Simulation summary

Task: estimate the HSE06+D3(BJ) result for an O vacancy near the interface of amorphous HfO$_2$ on monolayer WSe$_2$ (layer: amorphous HfO$_2$, distance from interface 2: 3.5 Å, bonded atoms: 4 Hf) (remark: one site in one model; one charge is only metastable; not converged with the cell's size; a lower structure may be missing; this method missed its lab check).
Answer: CTL (+2/+1) referenced to the VBM of single-layer WSe$_2$ 2.39 eV, transition level below conduction band of monolayer WSe2 (+2/+1) -0.64 eV, defect level (+2/+1) above E$_V$ of a-HfO$_2$ 4.69 eV and trap depth below the conduction band of amorphous HfO$_2$, +2/+1 transition 0.86 eV